{"formula": "RuCl4 adsorbate on the aluminum-terminated (100) face of RuAl already covered by 14.9 additional aluminum atoms per square nanometer", "case": "slab area 1.07 × 10⁻¹⁴ cm² per cell", "xc": "rev-vdW-DF2", "remark": "an adsorbed state may be short-lived; the layer is metastable", "shortest bond from adsorbate Ru to surface Al [Å]": 2.52, "shortest bond from adsorbate Cl to surface Al [Å]": 2.24, "longest Ru-Cl bond length within the adsorbate [Å]": 2.45}